Formula  Space group  Case  Functional  Remark  Result
WMo2Co2  I4mm  -  r2SCAN+rVV10  -  net magnetic moment μ 0.4 μ_B/atom
FeSi  Pm-3m  -  r²SCAN  -  mean atomic volume 10 Å³ per atom
rhombohedral CsO$_3$Cl  R3m  -  GGA-PBEsol  without LO-TO splitting  highest-frequency Γ mode without LO–TO splitting 899 cm-1
tetragonal MgCd$_2$STe$_2$  I$\bar{4}$m2  -  DFT-LDA  -  mean atomic volume 29 Å³ per atom
orthorhombic Sn$_3$SeS  Cmcm  -  HSE  -  calculated bandgap 0.0 eV
tetragonal Zr$_2$PdIn  P4/mmm  -  rev-vdW-DF2  -  mean atomic volume 20 Å³ per atom
tetragonal Pt$_5$CdP  P4/mmm  -  r²SCAN  -  DOS within ~0.2 eV of E$_F$ 0.403 states/eV per atom
monoclinic Mg$_6$TiNb$_2$Pb$_3$  C2/m  -  SevenNet-0 (machine-learned potential)  -  formation energy per atom 0.1 eV atom⁻¹
Cd2HgZnTe4  Pm  -  GGA-PBEsol  -  polycrystalline transverse sound velocity 1.573 km/s; θ$_D$ from the mean sound velocity 164.6 K
rhombohedral ordered In$_{0.25}$Ga$_{0.75}$P$_{0.25}$As$_{0.75}$  R3m  +3% uniaxial strain along [1-100]  GFN1-xTB (tight binding)  -  softest optical mode frequency at q = 0 (negative if unstable) 29.14 cm-1
orthorhombic ordered Zn$_{0.5}$Cd$_{0.5}$At$_2$  P222$_1$  -  HSEsol  -  calculated bandgap 2.6 eV
hexagonal Ti$_6$PtAs$_2$  P$\bar{6}$2m  -  PBEsol+DMFT  -  maximum long-time d-shell magnetic moment in the paramagnetic phase 0.212 μB; largest instantaneous d-shell moment m$_{inst}$ 1.652 μB; quasiparticle mass renormalization 1.244
trigonal CaSr$_2$As$_2$  P$\bar{3}$m1  -  GGA-PBEsol  -  incompressibility 40 GPa
cubic KSrBi  F$\bar{4}$3m  -  GGA-PBEsol  doubtful  orientationally averaged electronic relative permittivity ε$_r$,∞ 7.056; orientation-averaged phonon thermal conductivity at 300 K 2.313 W m-1 K-1; direction-averaged lattice contribution to the thermal conductivity at 300 K with every element isotopically pure 2.320 W m-1 K-1; mean long-wavelength refractive index 2.656
orthorhombic IrCuAl$_2$  Cmme  -  BEEF-vdW  -  formation energy per atom -0.7 eV atom⁻¹
monoclinic ordered Sr$_{0.5}$Ca$_{1.5}$SnO$_4$  Pm  -  MACE-MPA-0 (machine-learned potential)  -  polycrystalline transverse sound velocity 3.400 km/s; θ$_D$ from the mean sound velocity 468.8 K
triclinic NbMoRuNi  P$\bar{1}$  -  vdW-DF2  -  DOS within ~0.4 eV of E$_F$ 0.820 states/eV per atom
hexagonal Mg$_2$Ga  P$\bar{6}$2m  on the lattice of Mg2Si  r²SCAN  -  average nearest-neighbor distance 2.744 Å; average distance from the Ga site to its 9 nearest neighbors 2.822 Å
tetragonal TaCuAl  P4/nmm  -  PET-OMat-S (machine-learned potential)  -  mean atomic volume 16 Å³ per atom
L1₂-ordered Pd$_3$Ag  -  -  HSE  -  calculated bandgap 0.0 eV
monoclinic ordered Cs$_{0.5}$K$_{0.5}$BeBr$_3$  Cm  +1.5% biaxial strain in the (100) plane  r²SCAN  -  calculated bandgap 5.0 eV
ScMgAl  Imma  -  GGA-PBEsol  -  mean atomic volume 20 Å³ per atom
tetragonal ordered ZnGe$_{0.5}$Si$_{0.5}$As$_2$  I$\bar{4}$2m  -  GGA-PBEsol  -  incompressibility 71 GPa
tetragonal ordered CdSe$_{0.5}$S$_{0.5}$  P$\bar{4}$m2  2 + 2 superlattice  GGA-PBEsol  -  mean atomic volume 26 Å³ per atom
trigonal PtPbSbO$_6$  P312  -  GGA-PBEsol  without LO-TO splitting  highest-frequency Γ mode without LO–TO splitting 602 cm-1
trigonal ordered In$_{0.25}$Ga$_{0.75}$P$_{0.75}$Sb$_{0.25}$  P3m1  at 3 GPa  PET-OMat-S (machine-learned potential)  without LO-TO splitting  highest-frequency Γ mode without LO–TO splitting 370 cm-1
Fe3PtPd2  Cmmm  -  r²SCAN  -  formation energy per atom -0.2 eV atom⁻¹
rhombohedral LiScSn$_2$O$_6$  R3  -  HSE06+BSE  -  589 nm refractive index with excitonic contributions included 2.053
rhombohedral AuSiAs  R3m  -  AFQMC  -  cohesive energy of the solid 3.833 eV atom⁻¹
Sn3Ge2C  I-4m2  -  GGA-PBEsol  -  mean atomic volume 24 Å³ per atom
CaAl2Si2-type BaMg$_2$As$_2$  -  -  r2SCAN0  -  calculated bandgap 2.6 eV
Ca2Mg3Al  R-3m  -  HSE  -  DOS within ~0.2 eV of E$_F$ 0.446 states/eV per atom